Computed values

r2SCAN gives Mg2Zn2Se3Te (Cm) (remark: without LO-TO splitting) a highest Γ-point phonon frequency of 278 cm^-1.

HSE06 gives In3Al3Sb2As4 (P3m1) (remark: without LO-TO splitting) a highest Γ-point phonon frequency of 372 cm^-1.